the gas-phase reaction Al(CH3)3 + HOSiH2OSiH2OH → Al(OSiH2OSiH2OH)(CH3)2 + CH4, second reactant: a molecular model of a pair of neighbouring silanols; surface modeled: silica by ωB97M-V//ωB97X-D3(BJ) -> Eckart tunneling correction factor for the highest transition state at 100 °C 1, Eckart tunneling correction factor for the highest transition state at 200 °C 1, Eckart tunneling correction factor for the highest transition state at 300 °C 1, Eckart tunneling correction factor for the highest transition state at 400 °C 1
Mo(110) with half a monolayer of O adsorbed at three-fold hollows in a (2×1) pattern, surface Mo atom (bonded to 2 O and 10 Mo, and to N of the adsorbate; 1.0 Å below the adsorbate-free surface's top heavy atom) beside the adsorbed product of the step SiMe3(NMe2) → SiMe3* + NMe2*, coverage 0.89 per nm² by r2SCAN on r2SCAN+rVV10 geometries (remark: the product may have lower forms) -> ground-state partial charge on Mo from Bader analysis 0.83 e, final-state Bader charge of Mo, including the core-hole charge 0.36 e
nickel monoaluminide (Pm-3m), freestanding NW (wire axis ∥ [111], D = 1.49 nm), 74 atoms per repeat, as Al37Ni37, 300 K, current along the wire by RPBE on rescaled r2SCAN geometries (remark: not checked against measurements) -> ballistic conductance 21.5 G₀, Sharvin conductance per unit cross section GSh/A 0.916 ×10¹⁵ S/m², conductance per unit cross section relative to bulk in the ballistic limit 0.876, CRTA conductivity divided by the bulk value at identical τ 0.612
polar orthorhombic (Pca21) ZrO2 with Ba on 3.12% of the cation sites and compensating vacancies on 1.56% of the O sites, (111) film at +3% biaxial strain, one quasi-random Zr31BaO63 cell, uniform polarization reversal with the polar and spacer layers swapping roles by r2SCAN+rVV10 (remark: this method missed its lab check; real films switch at far lower fields) -> intrinsic coercive field from the maximum slope of the switching path, forward 4.8 MV/cm, intrinsic coercive field from the maximum slope of the switching path, backward 4.1 MV/cm
CHOH adsorbed on Ir(111) with an F precoverage of 11.6 nm⁻², 1.03 nm² cell by r2SCAN+rVV10//rev-vdW-DF2 (remark: the same calculation in rev-vdW-DF2 missed its lab check on clean surfaces) -> ΔEf (vs. CH4(g), H2O(g), H2(g)) -0.04 eV, weakening of adsorption relative to the clean surface (positive if weaker) -1.00 eV
amorphous Si3N4 film surface with NH2 and NH site densities of 4.3 and 4.3 nm⁻², respectively, reaction [CHO2]* + Ru(tmm)(CO)3 → [CHO2]Ru(tmm)(CO)2* + CO (Ru(tmm)(CO)3 = tricarbonyl(trimethylenemethane)ruthenium) at a full inhibitor layer of HCOOH (bound by HCOOH + NH2* → CHO2* + NH3; 4.3 per nm²), 1.16 nm² cell, gas at 10 Pa by transition-state theory on rev-vdW-DF2//r2SCAN+rVV10 (remark: not checked against measurements; an unconfirmed saddle; its edge-sharing tetrahedra may be unusually reactive; one patch of a glass that a learned potential made; the slab has a lower form; with estimated vibrations) -> log10 of the site-normalized net reaction rate in s⁻¹ at 150 °C, with competing channels neglected -16.4, log10 of the site-normalized net reaction rate in s⁻¹ at 250 °C, with competing channels neglected -13.3, log10 of the site-normalized net reaction rate in s⁻¹ at 350 °C, with competing channels neglected -11.2
baddeleyite-type hafnium(IV) oxide, F_{O}, charge 0, spin 1/2, on the O site with 3 Hf at a mean 2.08 Å, about C1 symmetry, nucleus: Hf with 7 O at 2.04 to 2.26 Å, 5.66 Å from the atom with the most spin by HSE06 (remark: hardly checked against measurements for such a metal; the orbital term is left out, and may be large; the isotropic part lacks core polarization) -> ¹⁷⁷Hf Fermi contact hyperfine interaction 17.5 MHz, ¹⁷⁷Hf dipolar HFC A_dip (A∥ = A_iso + 2A_dip) -0.43 MHz
3C-carborundum (F-43m), Ni_{Si}, in its lowest form at each charge by HSE06 (remark: not checked against measurements) -> ΔEf (q = -1, EF = E_VBM) at a hydrostatic volume change ΔV/V0 = -1.5% 66 meV, ΔEf (q = -1, EF = E_VBM) at a hydrostatic volume change ΔV/V0 = +1.5% -66 meV, formation energy relative to the unstrained crystal at -2% biaxial strain in the (001) plane, most stable orientation, defect charge -1, Fermi energy at the valence band edge 13 meV, formation energy relative to the unstrained crystal at +2% biaxial strain in the (001) plane, most stable orientation, defect charge -1, Fermi energy at the valence band edge -283 meV, formation energy at -1% strain under [110] uniaxial stress relative to the unstrained crystal, charge state -1, energetically most favourable orientation, Fermi level at the valence band maximum -41 meV, formation energy at +1% strain under [110] uniaxial stress relative to the unstrained crystal, charge state -1, energetically most favourable orientation, Fermi level at the valence band maximum -74 meV